Calculated properties

Task: estimate the PBEsol result for In$_4$Cu$_4$BiSb$_3$ (space group P-43m, No. 215) (remark: doubtful).
Answer: near-Fermi-level density of states (DOS, window half-width ≈ 0.4 eV) 0.484 states/eV per atom

Q: What does r²SCAN+D3(BJ) give for SrAgAs (space group P-6m2, No. 187)?
A: The near-Fermi-level density of states (DOS, window half-width ≈ 0.4 eV) is 0.142 states/eV per atom.